Calculated properties

a shorted capacitor of polar (Pca21) Hf0.5Zr0.5O2 (001) between W(110) electrodes, 8 cation planes thick, ordered alloy, bcc W strained to fit the film, abrupt single-domain model, polarization counted from cubic fluorite, polarized from bottom to top, with one added H atom between cation planes 6 and 7 from the bottom, one per 79 Å², neutral cell, planes counted from the interface that the polarization points away from | r²SCAN+rVV10 (remark: not checked against measurements) | average Bader charge of the cations in cation plane 1: 2.44 e | average Bader charge of the cations in cation plane 2: 2.67 e | average Bader charge of the cations in cation plane 3: 2.67 e | average Bader charge of the cations in cation plane 4: 2.67 e | average Bader charge of the cations in cation plane 5: 2.67 e | average Bader charge of the cations in cation plane 6: 2.67 e